DFT results

## (101)-oriented α-cristobalite SiO₂ with a single-silanol surface concentration of 4.9 × 10¹⁴ cm⁻², O atom (in a molecule with no bond to the surface; bonded to H and C; donating an H bond to O) of intact adsorbed CF3COOH, surface coverage 0.61 nm⁻²
r2SCAN+rVV10 results
bond distance R(O–H): 1.01 Å
bond distance R(O–C): 1.30 Å
H···O distance of the donated hydrogen bond: 1.59 Å
z coordinate relative to the highest non-hydrogen atom of the slab without adsorbate: 1.3 Å

## amorphous Al2O3 with 7.2 OH per nm², surface O atom (bonded to H and 2 Al; donating an H bond to O; 2.5 Å below the adsorbate-free surface's top heavy atom) beside intact adsorbed SiHCl3, coverage 0.90 per nm²
r2SCAN+rVV10 results
remark: one small patch, and a learned potential made the glass; the surface is metastable, as it has a lower form; at best metastable, as a reacted form is lower; a bond of the surface opens
bond distance R(O–H): 1.01 Å
distance from O to its nearest bonded Al neighbour: 1.79 Å
longest O-Al bond distance: 1.80 Å
H···O distance of the donated hydrogen bond: 1.62 Å